Computed values

sapphire (Al2O3), substitutional nitrogen on the oxygen site adjacent to substitutional nitrogen on the oxygen site, spin-1/2 center with charge -1 and roughly C1 symmetry by DFT-HSE06 => net spin on all the Al atoms 0.04 electrons, net spin on all the N atoms 0.88 electrons, net spin on all the O atoms 0.07 electrons